Computed values

compound & symmetry & theory & resistivity times mean free path along worst axis [×10⁻¹⁶ Ω m²] \\
\hline
Sc$_{2}$N & P6$_{3}$mc & r2SCAN & 886 \\
CaHgGe & P6$_{3}$mc & r2SCAN & 342 \\
Y$_{5}$GaSe$_{5}$ & C2/m & r2SCAN+rVV10 & 151 \\
PdAgGa$_{3}$ & C2/m & r2SCAN & 20.0 \\